Task: estimate the GFN1-xTB (tight binding) result for Ga4PAs3 in Pc (+3% biaxial strain in the (010) plane).
Answer: cell volume per atom 24.6 Å³ per atom

Task: estimate the MACE-MPA-0 (machine-learned potential) result for Sn2SSe in Pmmn.
Answer: cell volume per atom 26.5 Å³ per atom